Computed values

r2SCAN run on orthorhombic Cu5AuSn2 (space group Amm2) finished: density of states within about 0.4 eV of the Fermi level = 0.258 states/eV per atom
PBEsol run on monoclinic Ca6Mg5Al (space group C2/m), Zn substitutional on Mg (site 1 of 3), 1 of 10 replaced finished: density of states within about 0.4 eV of the Fermi level = 0.742 states/eV per atom
PBEsol run on tetragonal UFe2P2 (space group P4/nmm) (remark: doubtful: the average over energy may be far from the value at the Fermi level itself, and can even change the other way) finished: density of states within about 0.4 eV of the Fermi level = 1.427 states/eV per atom
rev-vdW-DF2 run on La4PdSn3 (space group Pmm2) finished: density of states within about 0.4 eV of the Fermi level = 0.892 states/eV per atom
r2SCAN+SOC run on monoclinic LaPtGeSi (space group P21/m) finished: density of states within about 0.4 eV of the Fermi level = 0.341 states/eV per atom
r2SCAN run on tetragonal MgYAu2 (space group P4/mmm) finished: density of states within about 0.4 eV of the Fermi level = 0.465 states/eV per atom
TM run on trigonal LaPt2B (space group P3212), Ba substitutional on La, 1 of 9 replaced finished: density of states within about 0.4 eV of the Fermi level = 0.316 states/eV per atom
PBEsol run on Ga3AlN3P (space group P3m1), neutral N vacancy (site 2 of 6), 48-atom cell finished: density of states within about 0.4 eV of the Fermi level = 0.137 states/eV per atom
r2SCAN+SOC run on trigonal TiTa5Al2C4 (space group P-3m1), Zr substitutional on Ta (site 2 of 3), 1 of 20 replaced finished: density of states within about 0.4 eV of the Fermi level = 0.262 states/eV per atom
PBEsol run on L12 AuCu3 finished: density of states within about 0.4 eV of the Fermi level = 0.289 states/eV per atom
HSE06 run on Ag4Cu (space group P4/mmm), Mg substituting for Ag (site 5 of 5), 6.25% Mg (remark: doubtful: differences from other cells or methods may come from unequal k-meshes, smearings or other settings) finished: density of states within about 0.4 eV of the Fermi level = 0.234 states/eV per atom
r2SCAN-L run on rhombohedral Sc5Hf3N8 (space group R-3m), S substitutional on N (next to 3 Hf and 3 Sc), 1 of 16 replaced finished: density of states within about 0.4 eV of the Fermi level = 0.232 states/eV per atom
HSE12s run on tetragonal MgZr9In2 (space group P4/mmm), neutral vacant In site, 24 atoms per supercell finished: density of states within about 0.4 eV of the Fermi level = 0.923 states/eV per atom
MS-PBEl run on tetragonal Ag3CuAl3 (space group I4mm), Pb substitutional on Ag (next to 4 Ag, 5 Al and 4 Cu), 1 of 15 replaced finished: density of states within about 0.4 eV of the Fermi level = 0.333 states/eV per atom
HISS run on triclinic CrSi4P4 (space group P1) finished: density of states within about 0.4 eV of the Fermi level = 0.136 states/eV per atom, spin polarisation near the Fermi level = -84.15 %, largest spin moment on one atom = 2.526 μB
PBEsol run on orthorhombic Ca2AgAl7 (space group C222), Cd substitutional on Al (site 4 of 5), 1 of 21 replaced finished: density of states within about 0.4 eV of the Fermi level = 0.290 states/eV per atom
r2SCAN run on HfZr3Ti4Ge4 (space group Amm2) finished: density of states within about 0.4 eV of the Fermi level = 0.903 states/eV per atom, energy of mixing from HfTiGe and ZrTiGe in the I4/mmm structure = 0.882 meV/atom
HSE06 run on face-centered tetragonal In, Ni on a lattice site, 1 of 32 replaced finished: density of states within about 0.4 eV of the Fermi level = 0.412 states/eV per atom
PBEsol run on YNbN2 (space group Pnma) finished: density of states within about 0.4 eV of the Fermi level = 0.289 states/eV per atom
BEEF-vdW run on orthorhombic Nb8C3N5 (space group Amm2), B substitutional on C (site 2 of 3), 1 of 6 replaced finished: density of states within about 0.4 eV of the Fermi level = 0.494 states/eV per atom
WC run on trigonal Hf6InGaN (space group P3m1) finished: density of states within about 0.4 eV of the Fermi level = 0.844 states/eV per atom
SOGGA11 run on tetragonal MgRh2NiN (space group P4/mmm), neutral vacant Mg site, 30 atoms per supercell finished: density of states within about 0.4 eV of the Fermi level = 0.832 states/eV per atom
r2SCAN run on PdAuBi6 (space group R-3), neutral Bi-on-Au antisite, 32-atom cell finished: density of states within about 0.4 eV of the Fermi level = 0.510 states/eV per atom
mBEEF run on rhombohedral LaIr4Se8 (space group R-3m), P substitutional on Se (site 1 of 2), 1 of 16 replaced finished: density of states within about 0.4 eV of the Fermi level = 0.324 states/eV per atom